Simulation summary

Q: What does a mean-field microkinetic model on RPBE//rev-vdW-DF2 (worse than guessing on published processes) give for thermal ALD of Rh on Rh(111) from RhCl3, then HCOOH (doses: 10 Pa for 2 s then 100 Pa for 10 s, with 5 s purges) (remark: this model missed its lab check; unlimited, CVD-like growth from an endless supply of gas)?
A: The net Rh growth per cycle (200 °C) is 2.0 atoms/nm², the net Rh growth per cycle (300 °C) is 40 atoms/nm² and the net Rh growth per cycle (400 °C) is 860 atoms/nm².

Task: estimate the a mean-field microkinetic model on optB88-vdW//rev-vdW-DF2 (worse than guessing on published processes) result for thermal ALD of RhSi on Si-terminated MnP-type RhSi(011) (axes b < a < c) from Rh(Me-amd)(CO)2, then SiH2Cl2 (doses: 10 Pa for 2 s then 100 Pa for 10 s, with 5 s purges, Me-amd: N,N'-dimethylacetamidinate) (remark: this model missed its lab check; growth from the precursor alone may be false; the precursor already loosens a ligand as it lands; the model has no sink for the precursor's carbon, so any that stays limits growth; some by-products' volatility is assumed; no growth of RhSi, with solid C favoured; that may be false, as this functional puts deposition too far uphill; not yet steady).
Answer: net Rh growth per cycle (100 °C) 0.024 atoms/nm² and net Si growth per cycle (100 °C) 0.0078 atoms/nm²